DFT results

Crystal; System; Theory; Remark; Initial-state O 1s binding-energy shift (relative to its element's mean in the defect-free film) [eV]; Initial-state O 1s binding-energy shift (relative to the same atom without the defect) [eV]
am-InGaZnO4; "O atom (bonded to 2 Ga and 1 Zn; to 1 In, 1 Ga and 2 Zn without the defect; 3.77 Å from the defect) at interstitial H (charge +1; as a hydroxyl; nearest metals Ga at 2.3 Å, Zn at 2.6 Å, In at 2.8 Å, In at 2.9 Å and In at 3.0 Å)"; DFT (r2SCAN); "not checked against measurements; a learned potential made the glass; includes a lasting rearrangement of the glass; without the cell's charged background, about 0.2 eV higher per unit of positive charge; with the core hole its sign may differ"; 0.16; 0.16